First-principles data

compound; case; functional; remark; In 3d core-level binding energy shift relative to the In average in the defect-free film [eV]
amorphous oxide of In and Ga in the atomic ratio 1:1; "In atom (with a share of the trapped electrons; neighbours O at 2.08, 2.23, 2.29 and 2.34 Å; nearest metal In at 2.87 Å; 2.04 Å from the defect) at an O vacancy holding one H (charge -1; as H on metal; the missing O was bonded to 4 In; nearest metals In at 2.0 Å, In at 2.1 Å, In at 2.3 Å, In at 2.4 Å and In at 3.8 Å)"; HSE06 ΔSCF on r2SCAN geometries; "not checked against measurements; a learned potential made the glass; it may ionize in a larger cell; metals trap two of the electrons, and in HSE06 such forms are almost never as stable as charge +1; without the cell's charged background, about 0.2 eV higher per unit of positive charge"; -0.95